| Crystal | Space group | Functional | Maximum first-shell La–neighbour separation r_max [Å] |
|---|---|---|---|
| orthorhombic LaScO3 | Pnma | PBE | 2.911 |
| La3NbO7 | Cmcm | PBE | 2.764 |
| KLaTi2O6 | Amm2 | PBE | 3.005 |
| RbLaCuO3 | Imm2 | PBEsol | 2.733 |